Task: estimate the HSE06 result for tetragonal Sc₄WMn₅ (space group P4/mmm, no. 123) (spins antiparallel between neighbouring (100) planes).
Answer: magnetic moment 0.0 μB per atom

Task: estimate the PBEsol result for FeSnPb (space group Ima2) (spins alternating (110) planes).
Answer: magnetic moment 0.0 μB per atom

Q: What does PBEsol+SOC give for AgSmS2 (space group R-3m)?
A: The magnetic moment is 1.2 μB per atom.

Task: estimate the PBEsol result for tetragonal CrPt₅P (space group P4/mmm, no. 123) (spins antiparallel between neighbouring (110) planes).
Answer: magnetic moment 0.0 μB per atom

Q: What does r2SCAN give for hexagonal Cr₄SiC₂P (space group P-6m2, no. 187) (same cell size and shape as Nb₄SiC₂P)?
A: The magnetic moment is 1.3 μB per atom.

Q: What does PBEsol give for TiFe2Al (space group P4/mmm)?
A: The magnetic moment is 0.1 μB per atom.
Measurements on TiFe2Al (phase not stated) find a saturation moment per atom of 0.0275 μB (4.2 K).

Task: estimate the AM05 result for Mn6ZnGe (space group P-6m2).
Answer: magnetic moment 0.7 μB per atom

Task: estimate the MS1 result for Fe6CoNi5 (space group P2/m).
Answer: magnetic moment 1.8 μB per atom